AlCoNbNi (#216), pressure: 6 GPa | DFT (r2SCAN) (remark: without LO-TO splitting) | ω_max(Γ) 326 cm-1
CuNiScZn (#216) | PET-OMat-S (machine-learned potential) | V/N 14 Å^3/atom
CrF5Li2O (#8) | DFT (r2SCAN) (remark: without LO-TO splitting) | ω_max(Γ) 1053 cm-1
NbO4P (#63) | EV93 (remark: doubtful) | me* 0.75 m0